Tl3GaS4 (I422, No. 97) was studied in PBEsol (remark: doubtful: the cell and its end members may not have kept one structure), where its ΔE_mix vs. I4/mcm TlS and I4/mcm GaS equals 150.7 meV atom⁻¹.